According to PBEsol, ordered AgPbBr0.5Cl2.5 (Cm) has an average electron effective mass of 0.66 m_0.
According to mTASK, KLiGeCl6 (F-43m) has an average electron effective mass of 0.68 m_0.
According to PBEsol+D3(BJ), Al5InP6 (R3) has an average electron effective mass of 0.33 m_0.
According to r²SCAN, Al3Sc4N7 (R3m) has an average electron effective mass of 0.41 m_0.